Simulation summary

According to HSE12s, CaBi2O4(010) (Fdd2, no. 43) (slab thickness = 8.9 Å) has an ionization potential of 5.59 eV.
At the r2SCAN level, Nb_Ta (site 1 of 2) in Ta3AlB8 (P6/mmm, no. 191) (substitution level 1/12) shows a density of states N(E) averaged over approximately EF ± 0.4 eV of 0.237 states/eV per atom.